DFT results

PBEsol ΔSCF on r²SCAN+rVV10 geometries predicts that a Ga atom (in C2H6Ga; bonded to 2 C, and to Si of the surface) of the adsorbed product of the step Si-H* + GaMe3 → Si-GaMe2* + CH4 on (100)-oriented Si0.5Ge0.5 in the 2×1 dimer reconstruction with one chemisorbed H at every dimer atom (adsorption density 0.82 nm⁻²) (remark: not checked against measurements; one random arrangement of the alloy; the product may have lower forms) has a Ga 2p3/2 binding energy shift relative to Ga bonded to 3 C in gas-phase trimethylgallium of -1.50 eV.
HSE06 ΔSCF on r²SCAN+rVV10 geometries predicts that a surface Ga atom (bonded to 3 O, and to C of the adsorbate; 0.3 Å above the adsorbate-free surface's top heavy atom) beside reacted AlMe2(OiPr) (split into C4H10AlO (on Ga and O) and CH3 (on Ga)) on clean (010) surface of β-Ga2O3 (adsorption density 0.73 nm⁻²) (remark: its lab check passed, but had no case like this; the surface is metastable, as it has a lower form; other products may be lower) has a Ga 2p3/2 core-level shift with respect to the substrate line of -0.07 eV.
PBEsol ΔSCF on r²SCAN+rVV10 geometries gives a surface Ga atom (bonded to 3 As, and to N of the adsorbate; 0.2 Å below the adsorbate-free surface's top heavy atom) beside intact adsorbed ZrCp(NMe2)3 on bare GaAs(110) (coverage 0.74 per nm²) (remark: its lab check passed, but had no case like this) a Ga 2p3/2 core-level shift with respect to the substrate line of -0.20 eV.
PBEsol ΔSCF on r²SCAN+rVV10 geometries gives a surface Ga atom (bonded to 3 N, and to O of the adsorbate; level with the adsorbate-free surface's top heavy atom; Ga-N 1.91 to 1.94 Å, Ga-adsorbate O 2.08 Å) beside intact adsorbed CO2 on GaN(10-10) (clean surface) (adsorption density 1.01 nm⁻²) (remark: its lab check passed, but had no case like this) a Ga 2p3/2 core-level shift with respect to the substrate line of 1.00 eV.